First-principles data

Calculations on a Co atom occupying a Si lattice site in 4H-SiC (4H polytype, charge -1, spin 2, on the hexagonal site of Si, about Cs symmetry, nucleus: Si with 4 C at 1.85 to 1.90 Å, 3.07 Å from the atom with the most spin, mean of 3 alike) with r2SCAN on HSE06 geometries (remark: the ground state is unsure) yield a Voronoi spin population of the atom of 0.025 electrons.